Computed values

Within PBEsol, a neutral Se-site vacancy (next to 4 Sr and 2 Y) in tetragonal YSr<sub>4</sub>Se<sub>5</sub> (space group I4/m, #87) (30-site supercell, all Δμ = 0 relative to the elemental phases) is found to have a defect formation energy of 4.49 eV. Within PBEsol, tetragonal MoTiN (space group P4/nmm, #129) is found to have a density of states within about 0.2 eV of the Fermi level of 0.609 states/eV per atom, a shear modulus (Hill average) of 125.8 GPa, a Young's modulus (Hill average) of 325.5 GPa, an elastic constant C11 of 437.1 GPa, an elastic constant C12 of 116.7 GPa and an elastic constant C13 of 201.0 GPa. The (100) surface of intermetallic Hf2CoAu (space group #11) (t_film = 10.0 Å) was studied in HISS, where its density of states within about 0.2 eV of the Fermi level equals 0.672 states/eV per atom. rhombohedral Ga<sub>5</sub>PAs<sub>3</sub>Sb(11-20) surface (space group R3m, #160) (film thickness 8.1 Å) was studied in HISS, where its computed band gap equals 1.74 eV. S on the N site (next to 6 Hf) in hexagonal ZrHf<sub>3</sub>N<sub>4</sub> (space group P-6m2, #187) (1-in-16 replacement) was studied in PBEsol (remark: doubtful), where its substitution energy equals 2.67 eV. Within HSE06+D3, ZrSn3Se8 (space group P2/m) is found to have a computed band gap of 0.81 eV. Within r2SCAN, Fe6BGe2 (space group P-62m) is found to have a lattice constant a of 6.289 Å and a lattice constant c of 2.987 Å. Li on the Pd site (site 5 of 7) in orthorhombic Ag<sub>3</sub>Pd<sub>13</sub> (space group Amm2, #38) (1-in-26 replacement) was studied in r2SCAN, where its substitution energy equals -0.94 eV.